Al3B4N6As [R3m] by SOGGA11 -> D(E) averaged from about 0.4 eV below to about 0.4 eV above EF 0.057 states/eV per atom
HfCoSn [P-62c] by WC -> D(E) averaged from about 0.4 eV below to about 0.4 eV above EF 0.456 states/eV per atom